Simulation summary

LC-ωPBE-D3(BJ)/SMD//B3LYP-D4 with no outer waters predicts that the aqueous conversion of [Co(H2O2)(O2)(H2O)4]⁺ (octahedral, quintet, ligand bound by 1 O and 1 OH, protonated at O and coordinated O) to [Co(HO2)2(H2O)4]⁺ (octahedral, singlet, ligand bound by 2 O, protonated at O ×2) (balanced by liquid water; ligand, in any protonation state: peroxide) (remark: not checked against measurements; a ligand is largely a radical, so the oxidation state is only formal) has a standard Gibbs free energy change at 25 °C of 72.6 kJ/mol.

LC-ωPBE-D3(BJ)/SMD//B3LYP-D4 with no outer waters gives the aqueous conversion of [Ga(H2PO4)(OH)(H2O)4]⁺ (octahedral, singlet, ligand bound by 1 phosphoryl O, protonated at phosphoryl O ×2) to [Ga(H2PO4)(OH)(H2O)3]⁺ (trigonal bipyramidal, singlet, ligand bound by 1 phosphoryl O, protonated at phosphoryl O ×2) (balanced by liquid water; ligand, in any protonation state: phosphate) (remark: not checked against measurements) a standard Gibbs free energy change at 25 °C of 14.6 kJ/mol.

LC-ωPBE-D3(BJ)/SMD//B3LYP-D4 with no outer waters predicts that the aqueous conversion of [Mn(NH3)(OH)(H2O)4]⁺ (octahedral, sextet) to [Mn(NH3)(OH)(H2O)2]⁺ (tetrahedral, sextet) (balanced with H2O(l)) (remark: not checked against measurements) has a standard Gibbs free energy change at 25 °C of -0.5 kJ/mol.

r2SCAN-D4/SMD//B3LYP-D4 with no outer waters predicts that the aqueous conversion of [VO2(C2H4O2)(H2O)3]⁺ (distorted octahedral, singlet, ligand bound by 1 carboxyl O, protonated at carboxyl O) to [VO2(C2H4O2)(H2O)2]⁺ (trigonal bipyramidal, singlet, ligand bound by 1 carboxyl O, protonated at carboxyl O) (balanced by liquid water; ligand, in any protonation state: acetate) (remark: not checked against measurements) has a standard Gibbs free energy change at 25 °C of 7.7 kJ/mol.

r2SCAN-D4/SMD//B3LYP-D4 with no outer waters predicts that the aqueous conversion of [Zn(C2O4)(H2O)4] (octahedral, singlet, ligand bound by 2 carboxyl O) to [Zn(C2O4)(H2O)2] (tetrahedral, singlet, ligand bound by 2 carboxyl O) (balanced by liquid water; ligand, in any protonation state: oxalate) (remark: not checked against measurements) has a standard Gibbs free energy change at 25 °C of 28.6 kJ/mol.

ωB97M-V/SMD//B3LYP-D4 with no outer waters gives the aqueous conversion of [Y(SO4)(H2O)7]⁺ (square antiprismatic, singlet, ligand bound by 1 sulfuryl O) to [Y(SO4)(H2O)8]⁺ (tricapped trigonal prismatic, singlet, ligand bound by 1 sulfuryl O) (balanced by liquid water; ligand, in any protonation state: sulfate) (remark: not checked against measurements) a standard Gibbs free energy change at 25 °C of 11.2 kJ/mol.

PBE0-D3(BJ)/SMD//B3LYP-D4 with no outer waters predicts that the aqueous conversion of [Ni(C4H3O6)(H2O)3]⁻ (octahedral, triplet, ligand bound by 1 alcohol O and 2 carboxyl O, protonated at alcohol O) to [Ni(C4H3O6)(H2O)3]⁻ (octahedral, triplet, ligand bound by 1 alcohol O, 1 alcohol OH and 1 carboxyl O, protonated at coordinated alcohol O) (ligand, in any protonation state: L-tartrate) (remark: not checked against measurements) has a standard Gibbs free energy change at 25 °C of 3.3 kJ/mol.

r2SCAN-D4/SMD//B3LYP-D4 with no outer waters gives the aqueous conversion of [MnCl(H2O)5]⁺ (octahedral, sextet) to [MnCl(H2O)4]⁺ (trigonal bipyramidal, sextet) (balanced with H2O(l)) (remark: not checked against measurements) a standard Gibbs free energy change at 25 °C of 10.5 kJ/mol.